Computed values

* B₂K₃Nb₃O₁₂ in No. 157: r2SCAN meta-GGA Fröhlich coupling constant α for electrons 2.39, Eb (electron polaron) 203 meV, electron-polaron mass m_pol 1.2 m₀, ⟨ħω_LO⟩ 82 meV
* thortveitite-type O₇Si₂Tm₂: r2SCAN meta-GGA Fröhlich coupling constant α for electrons 2.13, Eb (electron polaron) 156 meV, electron-polaron mass m_pol 0.75 m₀, ⟨ħω_LO⟩ 71 meV
* GeO₅Sc₂ in No. 15: r2SCAN meta-GGA Fröhlich coupling constant α for electrons 2.89, Eb (electron polaron) 185 meV, electron-polaron mass m_pol 1.4 m₀, ⟨ħω_LO⟩ 62 meV
* Al₃Cs₂F₁₂Li in No. 166: r2SCAN meta-GGA Fröhlich coupling constant α for electrons 4.92, Eb (electron polaron) 211 meV, electron-polaron mass m_pol 1.9 m₀, ⟨ħω_LO⟩ 40 meV